First-principles data

## tetragonal Li5SbSe (space group P4/mmm)
r²SCAN results
conduction-band density of states effective mass: 0.42 m₀
electron effective mass in the lightest direction: 0.43 m₀
electron effective mass in the heaviest direction: 0.45 m₀
vertical energy gap from the conduction band edge to the next band up: 0.56 eV
valence-band DOS effective mass: 1.27 m₀
smallest principal effective mass of holes: 0.24 m₀

## rhombohedral Li2BiCuI6 (space group R3)
r2SCAN+D4 results
conduction-band density of states effective mass: 5.12 m₀
closest approach in energy of the next band to the lowest conduction band in the vicinity of the CBM: 0.13 eV
electron effective mass in the lightest direction: 1.25 m₀
electron effective mass in the heaviest direction: 1.92 m₀
vertical energy gap from the conduction band edge to the next band up: 0.38 eV
valence-band DOS effective mass: 5.87 m₀